{"formula": "a-Si3N4 with an areal density of 4.3 per nm² for NH2 and 4.3 per nm² for NH", "case": "reaction [C2H3O2]* + Mo(CO)6 → [C2H3O2]Mo(CO)5* + CO at a full inhibitor layer of acetic acid (bound by AcOH + NH2* → C2H3O2* + NH3; 4.3 per nm²), supercell area 1.16 nm², p_gas = 10 Pa", "xc": "transition-state theory on rev-vdW-DF2//r²SCAN+rVV10", "remark": "not checked against measurements; its edge-sharing tetrahedra may be unusually reactive; one patch of a glass that a learned potential made; the slab has a lower form; with estimated vibrations", "Arrhenius parameter E_a for the rate constant from the adsorbed state at 250 °C [eV]": 1.37, "log10(k/s⁻¹) from the adsorbed state at 250 °C": -1.1, "log k_b (base 10, backward reaction, s⁻¹) at 250 °C": 9.4, "log10 of the reactive sticking probability at 250 °C": -13.7}
{"formula": "amorphous HfO2 with 6.7 OH per 100 Å² of surface", "case": "reaction [C4H9N]H* + HfCp(NMe2)3 → [C4H9N]Hf(C5H5)(NMe2)2* + HNMe2 (HfCp(NMe2)3 = (cyclopentadienyl)tris(dimethylamido)hafnium) at a full inhibitor layer of butylamine (bound by BuNH2 + OH* → C4H10N* + H2O; 4.2 per nm²), supercell area 1.19 nm², p_gas = 10 Pa", "xc": "transition-state theory on HSE06-D3(BJ)//r²SCAN+rVV10", "remark": "not checked against measurements; a higher saddle may lie on the way; one patch of a glass that a learned potential made; with estimated vibrations", "Arrhenius parameter E_a for the rate constant from the adsorbed state at 250 °C [eV]": 3.13, "log10(k/s⁻¹) from the adsorbed state at 250 °C": -22.1, "log k_b (base 10, backward reaction, s⁻¹) at 250 °C": 7.4, "log10 of the reactive sticking probability at 250 °C": -34.2}